DFT results

We ran r2SCAN on IrPdCo2Si2 (space group P4mm) and found that its v_t (polycrystal) is 2.576 km s⁻¹ and its Debye temperature from elastic constants is 372.5 K.
We ran GFN1-xTB (tight binding) on CaMgTi4O8 (space group Amm2) and found that its v_t (polycrystal) is 3.777 km s⁻¹ and its Debye temperature from elastic constants is 621.3 K.
When Ta4NbAu (space group Amm2) is calculated with SevenNet-l3i5 (machine-learned potential), the v_t (polycrystal) is 1.266 km s⁻¹ and the Debye temperature from elastic constants is 162.8 K.
We ran r2SCAN on MgZrSc5Sn (space group Amm2) and found that its v_t (polycrystal) is 3.016 km s⁻¹ and its Debye temperature from elastic constants is 349.9 K.
When VZnHgGa (space group Pmmm) is calculated with HSE06, the v_t (polycrystal) is 2.362 km s⁻¹ and the Debye temperature from elastic constants is 313.4 K.
We ran PET-OMat-S (machine-learned potential) on Fe2Ni10AsP (space group I4/mmm) and found that its v_t (polycrystal) is 2.961 km s⁻¹ and its Debye temperature from elastic constants is 434.3 K.
We ran PBEsol on Sr4Zn4BiAs3F4 (space group I4mm) and found that its v_t (polycrystal) is 2.114 km s⁻¹ and its Debye temperature from elastic constants is 260.6 K.
When HfZr7N8O4 (space group Imm2) is calculated with MACE-MPA-0+D3(BJ) (machine-learned potential), the v_t (polycrystal) is 2.056 km s⁻¹ and the Debye temperature from elastic constants is 266.1 K.
We ran PBEsol on Al2V2O7 (space group C2/c) and found that its v_t (polycrystal) is 3.887 km s⁻¹ and its Debye temperature from elastic constants is 577.5 K.
We ran HSE06 on La8Sb3As2S3 (space group C2/m) and found that its v_t (polycrystal) is 2.600 km s⁻¹ and its Debye temperature from elastic constants is 276.5 K.
We ran MACE-MPA-0 (machine-learned potential) on ZnCd7S2Se4Te2 (space group Imm2) and found that its v_t (polycrystal) is 1.659 km s⁻¹ and its Debye temperature from elastic constants is 178.6 K.
When Sc4As2PSe (space group P4/mmm) is calculated with r2SCAN, the v_t (polycrystal) is 3.779 km s⁻¹ and the Debye temperature from elastic constants is 458.9 K.